{"formula": "Au₂LuMgZn₂", "sg": "P3̄m1", "xc": "HSE12", "D(E) averaged from about 0.2 eV below to about 0.2 eV above E_F [states/eV per atom]": 0.322}
{"formula": "NbCdI4", "sg": "C2/m", "case": "on the lattice of VCdI4", "xc": "optB88-vdW", "D(E) averaged from about 0.2 eV below to about 0.2 eV above E_F [states/eV per atom]": 1.075}
{"formula": "AsIn", "sg": "P4/nmm", "xc": "vdW-DF-cx", "remark": "doubtful", "D(E) averaged from about 0.2 eV below to about 0.2 eV above E_F [states/eV per atom]": 0.205}
{"formula": "Se₂Ti₃", "sg": "I4/mmm", "case": "same cell size and shape as Hf₃Se₂", "xc": "BEEF-vdW", "D(E) averaged from about 0.2 eV below to about 0.2 eV above E_F [states/eV per atom]": 0.671}
{"formula": "HgRuZr₂", "sg": "P4/mmm", "xc": "SCAN+rVV10", "D(E) averaged from about 0.2 eV below to about 0.2 eV above E_F [states/eV per atom]": 0.576, "avg. Fermi velocity v_F [10⁵ m/s]": 3.784}
{"formula": "CuPt₂Y", "sg": "P4/mmm", "xc": "DFT-r2SCAN", "D(E) averaged from about 0.2 eV below to about 0.2 eV above E_F [states/eV per atom]": 0.161, "avg. Fermi velocity v_F [10⁵ m/s]": 7.078, "orientationally averaged unscreened plasma frequency [eV]": 3.854, "in-plane Drude plasma frequency [eV]": 3.712, "unscreened plasma frequency along c [eV]": 4.122, "(ρλ)_avg over directions [10⁻¹⁶ Ω m²]": 27.72}
{"formula": "NbPt", "sg": "Amm2", "case": "+0.5% [001] uniaxial strain", "xc": "DFT-PBEsol", "D(E) averaged from about 0.2 eV below to about 0.2 eV above E_F [states/eV per atom]": 1.110, "strain energy per atom [meV/atom]": 0.344, "longitudinal stress in uniaxial tension (+) or compression (−) [GPa]": 0.902}
{"formula": "CaNPt", "sg": "P4/mmm", "xc": "optB88-vdW", "D(E) averaged from about 0.2 eV below to about 0.2 eV above E_F [states/eV per atom]": 0.363, "avg. Fermi velocity v_F [10⁵ m/s]": 7.012, "arithmetic mean of the Voigt and Reuss shear moduli [GPa]": 57.35, "Hill Young's modulus E_H [GPa]": 147.2, "c11 [GPa]": 137.5, "c12 [GPa]": 56.61}
{"formula": "LaNRh₂Si₂", "sg": "I4/mmm", "case": "ε_biax = +4.5% in the (100) plane", "xc": "DFT-HSE06", "D(E) averaged from about 0.2 eV below to about 0.2 eV above E_F [states/eV per atom]": 0.318, "strain energy per atom [meV/atom]": 51.38, "average in-plane stress (tensile positive) [GPa]": 11.01}
{"formula": "Ir₂Mg₃Pd", "sg": "Cmmm", "xc": "DFT-PBEsol", "D(E) averaged from about 0.2 eV below to about 0.2 eV above E_F [states/eV per atom]": 0.458, "arithmetic mean of the Voigt and Reuss shear moduli [GPa]": 65.68, "Hill Young's modulus E_H [GPa]": 170.2, "isotropic Poisson ratio (VRH)": 0.296, "polycrystalline longitudinal sound velocity [km s⁻¹]": 4.645, "transverse wave speed c_T in a polycrystalline solid [km s⁻¹]": 2.501}
{"formula": "CuHfIr", "sg": "Cmcm", "case": "ε_biax = -1.6% in the (010) plane", "xc": "AM05", "D(E) averaged from about 0.2 eV below to about 0.2 eV above E_F [states/eV per atom]": 0.541, "strain energy per atom [meV/atom]": 7.991, "average in-plane stress (tensile positive) [GPa]": -5.045}
{"formula": "BaMg2In2", "sg": "I4/mmm", "xc": "HSE12s", "D(E) averaged from about 0.2 eV below to about 0.2 eV above E_F [states/eV per atom]": 0.472}